First-principles data

* CsTlI4 (space group P21/c): HSE06 (remark: doubtful) calculated largest gap near EF 2.333 eV
* Cd2HgSe3 (space group R3): r2SCAN calculated largest gap near EF 0.435 eV, calculated occupied-unoccupied gap 0.435 eV
* H2CuSe2O6 (space group P21/c): HSE06 (remark: not the ground state; doubtful) calculated largest gap near EF 3.613 eV
* SrPbTeO6 (space group P312), neutral oxygen interstitial, 27-atom cell: PBEsol calculated largest gap near EF 1.163 eV, calculated occupied-unoccupied gap 1.163 eV